bare TiN(100), MoCl5 adsorbed on a full inhibitor layer of p-toluidine (bound by toluidine → C7H8N* + ½ H2; 5.6 per nm²), 1.78 nm² cell, gas at 10 Pa by transition-state theory on rev-vdW-DF2//r²SCAN+rVV10 (remark: not checked against measurements; the adsorbed precursor is ionized, so this holds only at about one per cell; with estimated vibrations) => log10 of the equilibrium fractional coverage by the intact molecule, ignoring reactions (400 °C) -6.3
a-SiO₂ (4.1 OH/nm²), hydridodimethylaluminium adsorbed on a full inhibitor layer of (dimethylamino)trimethylsilane (bound by SiMe3(NMe2) + H* → SiC3H9* + C2H7N; 2.8 per nm²), 1.45 nm² cell, gas at 10 Pa by transition-state theory on HSE06-D3(BJ)//r²SCAN+rVV10 (remark: not checked against measurements; one patch of a glass that a learned potential made; the slab has a lower form; with estimated vibrations) => log10 of the equilibrium fractional coverage by the intact molecule, ignoring reactions (250 °C) -8.7
pristine W(110), tricarbonyl(cycloheptatriene)molybdenum adsorbed on a full inhibitor layer of 3-hexyne (bound by hexyne → C6H9* + ½ H2; 3.4 per nm²), less one molecule per cell,, 1.48 nm² cell, gas at 10 Pa by transition-state theory on optB88-vdW//r²SCAN+rVV10 (remark: not checked against measurements; it binds more strongly between the inhibitors; with estimated vibrations) => log10 of the equilibrium fractional coverage by the intact molecule, ignoring reactions (250 °C) -6.8
pristine Cu(111), tricarbonyl(trimethylenemethane)ruthenium adsorbed on a full inhibitor layer of p-toluidine (bound by toluidine → C7H8N* + ½ H2; 4.0 per nm²), 1.48 nm² cell, gas at 10 Pa by transition-state theory on r²SCAN+rVV10 (remark: not checked against measurements; with estimated vibrations) => log10 of the equilibrium fractional coverage by the intact molecule, ignoring reactions (250 °C) -10.3